| formula | case | functional | remark | mean bond length of Ga [Å] |
|---|---|---|---|---|
| ZrO<sub>2</sub>:Ga (Pca2₁, 12.5% cation-site substitution, 3.12% of O sites vacant for charge balance) | (111)-oriented film at +2% biaxial strain, single Zr<sub>28</sub>Ga<sub>4</sub>O<sub>62</sub> special quasirandom structure | r2SCAN+rVV10 | the polar phase is strongly distorted | 1.947 |